DFT results

Hf4C3N in Pm-3m, #221, +0.8% biaxial strain parallel to (001) by CHGNet 0.3.0 (machine-learned potential) → volume 12 Å³ per atom
InAlO3 in Cm, #8, -2% biaxial strain parallel to (001) by PBE0@PBE → computed band gap 4.3 eV